Calculated properties

bare Ru(0001), C atom (in C14H18Ru; bonded to 3 C and Ru) of reacted Ru(EtCp)2 (rearranged), coverage 0.99 per nm²; RPBE ΔSCF on r2SCAN+rVV10 geometries (remark: not checked against measurements; other products may be lower; a charge-transfer final state, so the main line may lie higher); core-level C 1s binding-energy shift (relative to C bonded to 3 C and Ru in gaseous Ru(EtCp)2, after adding the adsorbate-free surface's work function) -0.35 eV
Mo–N bond-breaking reaction of MoO2(OH)-NHMoO2OH (a cluster representing an oxidized molybdenum nitride surface) with F⁻ in water, 3 further explicit waters, etchant at 1 mol/L, a path on which the metal first binds the new group; ωB97M-V/SMD//B3LYP-D4 (remark: this method missed its lab check; includes the metal's uptake of water; the metal may hold too few waters; forms with a further bridge, which can be much lower, were left out); electronic energy of the reactant complex relative to the separated reactants -107.2 kJ/mol; electronic energy of the first transition state relative to the separated reactants (Mo-F forms and H transfer) -110.4 kJ/mol; electronic energy of the intermediate relative to the separated reactants (with the bond whole and a new group other than water on the metal) -141.4 kJ/mol; electronic energy of the second transition state relative to the separated reactants (Mo-N breaks) -108.9 kJ/mol; electronic energy of the product complex relative to the separated reactants -187.6 kJ/mol
beta-Ga2O3 in C2/m, No. 12, Mo_Ga, tetrahedral Ga site, charge +1, 2 unpaired electrons; r²SCAN; on-site force constant of Mo (softest direction) 17.9 eV/Å²; on-site force constant of Mo (intermediate direction) 26.5 eV/Å²; on-site force constant of Mo (stiffest direction) 36.5 eV/Å²
CaO (calcium oxide) in Fm-3m, No. 225, brittle cleavage parallel to the (211) crystallographic plane, cut between atomic planes 0.98 Å apart, with Ca and O outermost on both sides; r²SCAN (remark: on a k-mesh that may miss the band edges); calculated band gap (at a rigid opening of 0.15 Å) 4.17 eV; calculated band gap (at a rigid opening of 0.3 Å) 4.06 eV; calculated band gap (at a rigid opening of 0.45 Å) 3.86 eV; calculated band gap (at a rigid opening of 0.6 Å) 3.63 eV; calculated band gap (at a rigid opening of 0.8 Å) 3.31 eV; calculated band gap (at a rigid opening of 1.05 Å) 2.92 eV
amorphous In-Ga-Zn oxide (In:Ga:Zn = 1:3:6), O atom (bonded to 2 Ga and 1 Zn; 3.76 Å from the defect) at interstitial H (charge -1; as a hydroxyl; nearest metals Zn at 2.4 Å, Ga at 2.4 Å, Zn at 2.5 Å, Zn at 2.6 Å and Ga at 2.6 Å); LAK on r2SCAN geometries (remark: such values missed their lab check; a learned potential made the glass; metals trap two of the electrons, and in HSE06 such forms are almost never as stable as charge +1; includes a lasting rearrangement of the glass); quadrupole coupling C_Q of ¹⁷O 5.63 MHz
indium gallium oxide (amorphous, 1 In per 1 Ga), O atom (neighbours Ga at 2.07 Å (which has 5 O), In at 2.17 Å (6 O), In at 2.20 Å (6 O), In at 2.34 Å (4 O); 4.18 Å from the defect) at an O vacancy holding one H (charge 0; as H on metal; the missing O was bonded to 1 In and 2 Ga; nearest metals In at 2.1 Å, Ga at 2.1 Å, Ga at 2.2 Å, Ga at 3.1 Å and In at 3.4 Å); LAK on r2SCAN geometries (remark: not checked against measurements; a learned potential made the glass; this form is never the stable one in HSE06); isotropic ¹⁷O hyperfine coupling -81.0 MHz; principal ¹⁷O hyperfine value (smallest in size) -71.0 MHz; principal ¹⁷O hyperfine value (middle in size) -71.0 MHz; principal ¹⁷O hyperfine value (largest in size) -103 MHz
hydroxylated hexagonal La2O3(0001) surface at a coverage of 10.0 OH nm⁻², Zr atom (in C7H11NZr; bonded to N and 5 C, and to 3 O of the surface) of the adsorbed product of the step O-H* + O-Zr(C5H5)(NMe2)2* → (O)2Zr(C5H5)(NMe2)* + HNMe2 (earlier: ZrCp(NMe2)3 binds at O-H and loses NMe2 as HNMe2), coverage 0.83 per nm²; HSE06 ΔSCF on r2SCAN+rVV10 geometries (remark: not checked against measurements; one of several forms of this termination; the surface is metastable, as it has a lower form; the product may have lower forms; a little less sure, as it converged slowly; less sure for a transition metal in a compound); core-level Zr 3d5/2 binding-energy shift (relative to Zr bonded to 3 N and 5 C in gaseous ZrCp(NMe2)3) -1.24 eV
alpha-Al2O3 in R-3c, C on O's site next to Si on Al's site, charge +2, spin 1/2, about C1 symmetry, nucleus: O with 3 Al at 1.88 to 2.00 Å and 1 Si at 1.92 Å, 2.75 Å from the atom with the most spin; HSE; isotropic ¹⁷O hyperfine coupling a -10.7 MHz; axial ¹⁷O hyperfine coupling b (A∥ = a + 2b) -3.45 MHz; quadrupole coupling eQVzz/h of ¹⁷O 3.10 MHz; field-gradient asymmetry η 0.52; net spin on the atom (in its Voronoi cell) 0.019 electrons; net s spin on the atom (in its PAW sphere) 0.001 electrons
bare AlN(10-10), Zn atom (in C2H5Zn; bonded to C, and to N of the surface) of the adsorbed product of the step ZnEt2 → ZnEt* + Et*, coverage 1.08 per nm²; r2SCAN+rVV10 (remark: the product may have lower forms); bond length Zn-C 1.93 Å; bond length Zn-N (to the surface) 1.87 Å; height above the adsorbate-free surface's top heavy atom 1.7 Å
protonolysis reaction SiH(CH3)2(OCH3)(g) + CH3OH(g) → SiH(CH3)(OCH3)2(g) + CH4(g); transition-state theory with Eckart tunneling on ωB97M-V//ωB97X-D3(BJ) (remark: this method missed its lab check on rates); log10 of the reaction probability per collision (100 °C, high-pressure limit) -27.1; log10 of the reaction probability per collision (200 °C, high-pressure limit) -22.6; log10 of the reaction probability per collision (300 °C, high-pressure limit) -19.7; log10 of the reaction probability per collision (400 °C, high-pressure limit) -17.6
indium zinc oxide (amorphous, 1 In per 5 Zn), O atom (bonded to 4 Zn; 3.61 Å from the defect) at an O vacancy holding one H (charge -1; as H on metal; the missing O was bonded to 4 Zn; nearest metals Zn at 1.7 Å, Zn at 1.8 Å, Zn at 1.9 Å, Zn at 2.1 Å and Zn at 3.2 Å); r²SCAN (remark: not checked against measurements; a learned potential made the glass; it may ionize in a larger cell; metals trap two of the electrons, and in HSE06 such forms are almost never as stable as charge +1; without the cell's charged background, about 0.2 eV higher per unit of positive charge; with the core hole its sign may differ); initial-state O 1s binding-energy shift (relative to its element's mean in the defect-free film) -0.03 eV; initial-state O 1s binding-energy shift (relative to the same atom without the defect) -0.14 eV
4H-SiC in P63mc, Sc on Si's site next to interstitial F, 4H polytype, charge +1, spin 1/2, on the quasi-cubic site of Si, about Cs symmetry, nucleus: Si with 4 C at 1.87 to 1.89 Å, 1.87 Å from the atom with the most spin, mean of 2 alike; PBEsol on HSE06 geometries; net spin on the atom (in its Voronoi cell) 0.004 electrons
rutile GeO2 in P42/mnm, No. 136, Ga_Ge-N_O complex, in its lowest form at each charge; HSE (remark: depends on the cell's size; not checked against measurements); relaxation volume (charge +4, Fermi level at the valence band top) 18.4 Å³; relaxation volume (charge +4, Fermi level at the conduction band bottom) 52.2 Å³; slope of the formation energy with tensile biaxial strain in the (001) plane (charge +4, Fermi level at the valence band top) -425 meV/%; slope of the formation energy with tensile strain under uniaxial stress along [100] (charge +4, Fermi level at the valence band top, minimum over orientations) -180 meV/%; slope of the formation energy with tensile strain under uniaxial stress along [100] (charge +4, Fermi level at the valence band top, maximum over orientations) -53 meV/%
hydroxylated (101) face of α-cristobalite SiO2 with 4.9 OH nm⁻² present as single silanols, band of the Zn-C stretch of CH2 bonded to C and Zn (one mode per cell) at the reacting site after the step O-SiMe3* + ZnEt2 → O-ZnEt* + SiMe3Et (earlier: SiMe3(NMe2) binds at O-H and loses NMe2 as HNMe2), 1.6 nm² cell; rev-vdW-DF2 (remark: not checked against measurements; the product may have lower forms; less sure, as it couples to atoms that were held); infrared intensity (per cell, field normal to the surface) 6.8 km/mol
interstitial Ge in organosilicate glass (SiCOH), CH3/Si = 1/3, charge 0, mean over cells; r2SCAN+rVV10 on r2SCAN geometries (remark: not checked against measurements; the glass is a bond-switching model); barrier to migrate 10 Å from its lowest site 2.71 eV
Hf adatom on a free-standing 1T-HfSe2 monolayer containing a single top-layer Se vacancy; rev-vdW-DF2 on r2SCAN+rVV10 geometries (remark: the same calculation in r2SCAN+rVV10 missed its lab check; a site away from the opening is lower); binding energy (at its deepest site, against the free atom, positive if bound) 4.80 eV; energy relative to an adatom on the pristine sheet (at its deepest site) -0.12 eV